First-principles data

Q: What does ωB97M-V/SMD//B3LYP-D4 give for Si–N bond rupture upon HF attack on the silicon nitride model compound SiH(OH)2-NHSiH3 in aqueous media (explicit solvation by 3 further H2O, 1 mol dm⁻³ etchant, by an associative mechanism) (remark: this method missed its lab check; ωB97M-V's Si-N barriers are far below those from measured etch rates)?
A: The gas-phase electronic contribution to the activation free energy at 25 °C is -16.7 kJ/mol, the ΔΔG‡_solv (continuum model, 25 °C) is -7.1 kJ/mol, the ZPE correction to the activation free energy at 25 °C is 17.9 kJ/mol, the thermal enthalpy component of the free energy barrier at 25 °C is -2.1 kJ/mol and the −TΔS‡ at 25 °C is 55.5 kJ/mol.

Task: estimate the PBE0-D3(BJ)/SMD//B3LYP-D4 with no outer waters and a literature proton hydration energy result for the reaction [Ga(C3H2O4)(H2O)4]⁺(aq) ⇌ [Ga(C3H2O4)(OH)(H2O)3](aq) + H⁺(aq) (ligand, in any protonation state: malonate) (remark: the same calculation in ωB97M-V/SMD missed its lab check; the method's mean absolute error on like measurements is 4.1 log units).
Answer: acidity constant pK_a at 25 °C 1.8

Q: What does r2SCAN give for a Ga atom (bonded to 4 O at 1.82 to 1.91 Å) (the higher in coupling of 2 such) in amorphous In-Ga-Zn oxide (In:Ga:Zn = 1:2:1) (defect-free, quenched sample 1) (remark: such values missed their lab check; a learned potential made the glass)?
A: The quadrupole interaction constant C_Q of the ⁷¹Ga nucleus is 21.4 MHz and the η (EFG) is 0.65.

Task: estimate the r2SCAN-D4//ωB97X-D3(BJ) result for the gas-phase DI process e⁻ + GeCl4(NH3) → 2e⁻ + GeCl4⁺ + NH3 (remark: not checked against measurements).
Answer: thermochemical threshold E_th(0 K) 11.25 eV

Task: estimate the r2SCAN+rVV10 result for the reaction Si-H* + aniline → Si-NHPh* + H2 on Si(100)-(2×1), with one NH2 and one H on each dimer, and every NH2 on the same side of the row (1.18 nm² cell) (remark: not checked against measurements).
Answer: reaction energy from the separated reactants to the adsorbed products -0.56 eV, net reaction energy with reactants and products at infinite separation -0.52 eV and desorption energy of the gaseous by-product 0.05 eV

Task: estimate the HSE06 result for La6Pd13Zn4 [#229] (after r2SCAN structural relaxation).
Answer: ρλ at constant λ 27.3 ×10⁻¹⁶ Ω m²

Task: estimate the scalar-relativistic MP2 result for an isolated pair of neutral Sr and In atoms (lowest electronic state found, relative to the separate atoms) (remark: not checked against measurements).
Answer: interatomic potential energy U(r) at r = 1.5 Å 34.03 eV, interatomic potential energy U(r) at r = 1.6 Å 24.24 eV, interatomic potential energy U(r) at r = 1.8 Å 12.57 eV, interatomic potential energy U(r) at r = 2 Å 6.580 eV, interatomic potential energy U(r) at r = 2.2 Å 3.351 eV and interatomic potential energy U(r) at r = 2.4 Å 1.593 eV

Q: What does r2SCAN + Boltzmann transport with a constant mean free path give for LaPd2Ga3 [#191] (after r2SCAN structural relaxation) (remark: this method missed its lab check; the bands' parts of the mean Hall coefficient nearly cancel, so unequal scattering could change even its sign)?
A: The low-field ordinary Hall constant at 295 K for a field applied along the a direction (positive if hole-like) is 1.14 ×10⁻¹⁰ m³/C, the ordinary Hall resistivity per unit field ρ_H/B at 295 K for weak B along c (negative for electron-like conduction) is 1.26 ×10⁻¹⁰ m³/C and the direction-averaged initial slope dρ_H/dB of the ordinary Hall resistivity at 295 K (negative if electron-like) is 1.18 ×10⁻¹⁰ m³/C.

Q: What does HSE06 on r2SCAN+rVV10 geometries give for orthorhombic Pca2₁ HfO2 ((011)-oriented film under +3% epitaxial (biaxial) strain, coherent polarization switching through the tetragonal phase) (remark: the tetragonal structure is distorted)?
A: The computed bandgap (at the transition state) is 6.31 eV.

Task: estimate the DD-PBE0 on HSE06 geometries result for a vacancy of Ge next to interstitial O in diamond-cubic Ge [Fd-3m] (at the measured lattice, charge -1, spin 1/2, about Cs symmetry) (remark: probably depends on the cell's size; sensitive to the k-mesh).
Answer: total net spin on germanium atoms 0.97 electrons and total net spin on oxygen atoms 0.03 electrons

Task: estimate the harmonic transition-state theory on r2SCAN+rVV10//rev-vdW-DF2 result for the reaction Al(CH3)2F* → Al(CH3)2* + F* on Rh(211) (remark: the same calculation in rev-vdW-DF2 missed its lab check on barriers; the barrier may be far too high, as the path may not begin at the reactant's lowest pose; the slab's lower magnetic state isn't used).
Answer: log10 of the forward rate coefficient in s⁻¹ at 200 °C -1.7, log10 of the forward rate coefficient in s⁻¹ at 300 °C 0.9, log10 of the forward rate coefficient in s⁻¹ at 400 °C 2.8, log10 of the site-normalized backward rate constant in s⁻¹ at unit coverages, 300 °C 7.2 and log10 of the reactive sticking coefficient at 300 °C 0.0

Q: What does HSE06 give for monoclinic P21/c ZrO2 co-doped with Ga (3.12%) and Ta (3.12%) on the cation sublattice (fully relaxed Zr30GaTaO64 supercell, one special quasi-random structure) (remark: not checked against measurements)?
A: The shortest pseudocubic lattice parameter is 5.137 angstrom, the intermediate edge length of the pseudocubic cell is 5.174 angstrom and the longest pseudocubic lattice constant is 5.325 angstrom.

Task: estimate the a mean-field microkinetic model on optB88-vdW//rev-vdW-DF2 (worse than guessing on published processes) result for the Ru(cymene)(chd)/H2O thermal ALD process for Ru on Ru(0001) (doses: 10 Pa for 2 s then 100 Pa for 10 s, with 5 s purges, chd: 1,3-cyclohexadiene, cymene: p-cymene) (remark: this model missed its lab check; the model has no sink for the precursor's carbon, so any that stays limits growth; self-limited growth).
Answer: net areal density of Ru atoms added per cycle at 400 °C 1.5 atoms/nm²

Task: estimate the r2SCAN+rVV10 result for the reaction OH* + HexSH → C6H13S* + H2O (HexSH = hexanethiol) on methylated amorphous SiO2 with 2.8 Si-CH3/nm² and 1.4 OH/nm² (model of SiOCH) (surface cell area 1.45 nm²) (remark: one patch of a glass that a learned potential made; the slab may have a lower form).
Answer: final-state (FS) bond length of the new Si–S bond 2.11 angstrom

Q: What does transition-state theory on rev-vdW-DF2//r2SCAN+rVV10 give for the reaction C5H7O2* + H* → Hacac at a full inhibitor layer of acetylacetone (enol) (bound by Hacac + OH* → C5H7O2* + H2O; 2.8 per nm²) on native cobalt oxide, modelled as wurtzite CoO(0001) with 5.7 bridging OH/nm² (surface cell area 1.40 nm²) (remark: r2SCAN+rVV10 missed its lab check on layers' densities and losses; this method nearly closes the oxide's gap)?
A: The log10(r_net / s⁻¹) per site at 150 °C, competing reactions neglected is -3.5, the log10(r_net / s⁻¹) per site at 250 °C, competing reactions neglected is -0.3, the log10(r_net / s⁻¹) per site at 350 °C, competing reactions neglected is 1.8 and the log10(r_net / s⁻¹) per site at 450 °C, competing reactions neglected is 3.4.

Q: What does RPBE give for the Si vacancy on Ni/Si-terminated fluorite NiSi2(110) (ideal cut) (remark: the same calculation in r2SCAN missed its lab check on pure metals' adatoms; which defect holds an off-stoichiometry is unsure; this ideal face wouldn't be stable in equilibrium)?
A: The diffusion activation energy Q = E_f + E_m along [-110], stoichiometric crystal at 300 °C is 1.81 eV and the total activation energy of diffusion (E_form + E_mig), direction perpendicular to [-110], stoichiometric crystal at 300 °C is 1.99 eV.

Q: What does RPBE give for Mg substitution for Ni at the (110) TB in MnP-type NiSi (area per solute atom of 0.68 nm²) (remark: not checked against measurements)?
A: The minimum segregation energy over all sites, relative to a substitutional site in bulk NiSi (negative if bound) is -0.77 eV.

Task: estimate the RPBE result for a threefold-coordinated Si atom (Si_3≡Si•) near the interface of HfO2/SiO2 on Si(001) (0.6 Å into the Si from interface 4, the lower (001) face of Si against SiO2, total charge 0, reaction: Si-H → H in one of that atom's back bonds) (remark: one path at one site in one model; the same calculation in HSE06 missed its lab check).
Answer: E_TS − E_IS 1.34 eV, E_TS − E_FS 0.19 eV and ΔE = E_final − E_initial 1.16 eV

Task: estimate the r2SCAN result for nonpolar orthorhombic Pbcn HfO2 co-doped with 12.5 cat.% Y and 6.25 cat.% Ge and charge-compensated by vacancies on 3.12% of the oxygen sites (fully relaxed Hf26Y4Ge2O62 supercell, one special quasi-random structure) (remark: not checked against measurements).
Answer: shortest pseudocubic lattice parameter 4.960 angstrom, intermediate edge length of the pseudocubic cell 5.214 angstrom and longest pseudocubic lattice constant 5.732 angstrom

Q: What does HSE06 on r2SCAN geometries give for a Zn atom (bonded to 4 O; 3.30 Å from the defect) at an O vacancy holding two H (charge 0; as two H on metals; the missing O was bonded to 2 In and 2 Zn; nearest metals In at 2.0 Å, Zn at 2.2 Å, In at 2.3 Å, Zn at 2.5 Å and Zn at 3.5 Å) in low-density a-InGaZnO4 (ρ = 5.53 g/cm³) (remark: such values missed their lab check; a learned potential made the glass)?
A: The zinc-67 quadrupolar coupling C_Q is -11.1 MHz.

Task: estimate the rev-vdW-DF2 result for P in place of one Si atom 3.1 Å below the Si-terminated PtSi(011) surface (axes b < a < c) (remark: this method missed its lab check on pure metals).
Answer: ΔE_sub (P from PH3(g) − 3/2 H2(g), Si to Si(s)) 0.76 eV and segregation energy E_seg with respect to the same type of site at a depth of 5.1 Å (negative if this site is favoured) 0.11 eV

Q: What does HSE06 give for the carbon-carbon pair (C_Si–C_Si) in beta-Si3N4 (charge -1, spin 1/2, about C1 symmetry, nucleus: Si with 4 N at 1.73 to 1.78 Å, 2.99 Å from the atom with the most spin) (remark: this charge is never the stable one; the isotropic part lacks core polarization)?
A: The ²⁹Si A-tensor principal component of least magnitude is -38.3 MHz, the ²⁹Si principal hyperfine coupling constant (intermediate in magnitude) is -38.6 MHz and the ²⁹Si principal hyperfine coupling constant of largest magnitude is -46.5 MHz.

Task: estimate the HSE06 on r2SCAN+rVV10 geometries result for layered hexagonal (held flat) ZnO with Mg on 66.7% of the cation sites (clamped to the wurtzite phase's (0001) plane at +2% biaxial strain, one quasi-random Mg32Zn16O48 cell) (remark: not checked against measurements).
Answer: valence-band edge referenced to that of the wurtzite film, with anion-site alignment 0.45 eV and conduction band offset (this phase's CBM minus the wurtzite film's, aligned on the anions) 0.57 eV

Q: What does HSE06 give for a Zr atom (bonded to 6 O at 1.97 to 2.25 Å; 2.4 Å from the defect's centre; 1.1 Å into the orthorhombic Hf0.5Zr0.5O2 from the interface) at an O vacancy (charge +2; 0.3 Å into the orthorhombic Hf0.5Zr0.5O2 from the interface) in a stack of interface model of orthorhombic Hf0.5Zr0.5O2(100) on a-SiO2 (remark: one small model of the interface; the alloy is an ordered stand-in; includes a wider rearrangement of the stack; atoms move off their sites; the defect has rebonded away from its first site)?
A: The IAO partial charge on Zr in the ground state is 1.67 e.

Task: estimate the B2GP-PLYP-D3(BJ)//ωB97X-D3(BJ) result for the gas-phase dissociative ionization e⁻ + SnPhCl3 → SnPhCl2 + Cl⁺ + 2 e⁻ (remark: not checked against measurements).
Answer: thermochemical threshold E_th(0 K) 16.59 eV

Q: What does r2SCAN give for W at the Σ9 (114)[1-10] symmetric tilt grain boundary in bcc Mo (most stable site, one solute atom per 0.84 nm²)?
A: The nearest Mo neighbor distance of the W solute is 2.69 angstrom, the atoms-in-molecules (AIM) charge of the W solute atom is -0.12 e and the Voronoi volume of the W solute is 15.7 Å3.

Task: estimate the PBE0-D3(BJ)//ωB97X-D3(BJ) result for the gas-phase dissociative electron attachment e⁻ + n-C5H12 → CH3CH2CHCH2CH3 + H⁻ (parent molecule: pentane) (remark: not checked against measurements).
Answer: thermochemical threshold E_th(0 K) 3.40 eV

Task: estimate the detailed balance with unit sticking on optB88-vdW//rev-vdW-DF2 result for CO2 adsorbed on the Al-terminated RuAl(100) surface (remark: the same calculation in rev-vdW-DF2 missed its lab check on binding energies).
Answer: log10 k_des (s⁻¹) at 200 °C -1.0, log10 k_des (s⁻¹) at 300 °C 2.1 and log10 k_des (s⁻¹) at 400 °C 4.2

Q: What does RPBE//rev-vdW-DF2 give for NbCl5 adsorbed on the Si-terminated NbSi2(10-12) surface (remark: the same calculation in rev-vdW-DF2 missed its lab check)?
A: The adsorption energy (negative values indicate binding) is -0.85 eV and the E_form (ref. Nb(s), HCl(g), H2(g)) is -4.14 eV.

Q: What does RPBE on r2SCAN geometries give for interstitial He at the I2 stacking fault on (0001) in Os [P63/mmc] (remark: not checked against measurements)?
A: The minimum segregation energy over the fault sites (E_seg < 0 when bound) is -0.543 eV.

Task: estimate the PBEsol + defect scattering theory result for Ti on Si's site in Ni2Si [Pnma] (remark: not checked against measurements).
Answer: average residual resistivity per at.% over crystal directions, dilute limit 20.4 μΩ cm per at.%

Q: What does scalar-relativistic CCSD(T) give for an isolated neutral Mn–Sb atom pair (lowest potential curve found, separated-atom asymptote set to zero) (remark: not checked against measurements)?
A: The interatomic potential energy U(r) at r = 2.4 Å is -0.303 eV.